DFT results

Calculations on AgMg2InTe4 (silver magnesium indium telluride) in I-42m with strained cells' levels (r2SCAN, without spin-orbit coupling) yield a holes' deformation potential of 1.1 eV. Calculations on Cs1 Se2 Te4 in P1 with strained cells' levels (r2SCAN, without spin-orbit coupling) yield a holes' deformation potential of 0.6 eV.